Calculated properties

ωB97M-V/SMD//B3LYP-D4 gives the intermediate in the aqueous oxidation of the Ga-As bond of Ga(OH)2(H2O)-AsH2 (a cluster model of GaAs) by H2O2 (6 further explicit waters, etchant at 1 mol/L, multistep oxidation; at this point: with the bond whole and a new group other than water on the metal) a Ga-As Wiberg bond order (bond to the leaving group) of 0.99, an intrinsic atomic orbital charge on the central Ga of 1.05 e and an intrinsic atomic orbital charge on the leaving As of -0.10 e. ωB97M-V/SMD//B3LYP-D4 gives the reaction intermediate of Ga–As bond hydrolysis by water in Ga(OH)2(H2O)-AsH2, a molecular cluster representing GaAs, in aqueous solution (4 further explicit waters, in pure water, hydrolysis; at this point: with the bond whole and no new group other than water on the metal) a Ga-As Wiberg bond order (bond to the leaving group) of 0.32 and an intrinsic atomic orbital charge on the leaving As of 0.24 e.